Calculated properties

HSE06 predicts that an N vacancy near the interface of Si4O5N2 on Si(001) (1.9 Å into the amorphous Si4O5N2 from interface 2, at a site bonded to 3 Si) (remark: one site in one model; one charge is only metastable; the defect moves or rebonds away from this site; this method missed its lab check) has a transition level above valence band of Si (+1/-1) of 1.62 eV, a transition level below conduction band of Si (+1/-1) of -0.50 eV, a transition level above valence band of amorphous Si4O5N2 (+1/-1) of 3.89 eV and a transition level below conduction band of amorphous Si4O5N2 (+1/-1) of 2.11 eV.

TASK predicts that a Si dangling bond (three O back bonds) near the SiO2/Si(110) interface (model 2) (in the amorphous SiO2, 3.5 Å away from interface 1) (remark: one site in one model; one charge is only metastable; the same calculation in HSE06 missed its lab check) has a transition level above valence band of Si (0/-1) of 2.11 eV.

HSE06 predicts that an O vacancy near an interface of the HfO2/SiO2/Si(001) stack (lower Si(001) face, interface 4 with a-SiO2, site 1.3 Å into the SiO2, bonded to 2 Si) (remark: one site in one model; one charge is only metastable; this method missed its lab check) has a transition level above valence band of Si (+1/0) of -1.00 eV, a transition level below conduction band of Si (+1/0) of 2.13 eV, a transition level above valence band of amorphous HfO2 (+1/0) of 2.22 eV, a transition level below conduction band of amorphous HfO2 (+1/0) of 3.34 eV, a transition level above valence band of amorphous SiO2 (+1/0) of 2.79 eV and a transition level below conduction band of amorphous SiO2 (+1/0) of 4.68 eV.

HSE06 gives a Si DB backed by three Si atoms near the Si(001)/HfO2 interface (distance from interface 2 0.7 Å, within Si, underside (001) face adjoining HfO2) (remark: one site in one model; one charge is only metastable; this method failed its lab check) a transition level above valence band of Si (+1/0) of -0.11 eV, a transition level below conduction band of Si (+1/0) of 1.23 eV, a transition level above valence band of amorphous HfO2 (+1/0) of 2.76 eV and a transition level below conduction band of amorphous HfO2 (+1/0) of 2.80 eV.

HSE06 predicts that an N vacancy near the interface of Si3N4 on Si(111) (2.9 Å into the amorphous Si3N4 from interface 2, at a site bonded to 3 Si) (remark: one site in one model; one charge is only metastable; this method missed its lab check) has a transition level above valence band of Si (+1/0) of 1.25 eV, a transition level below conduction band of Si (+1/0) of -0.12 eV, a transition level above valence band of amorphous Si3N4 (+1/0) of 2.57 eV and a transition level below conduction band of amorphous Si3N4 (+1/0) of 1.87 eV.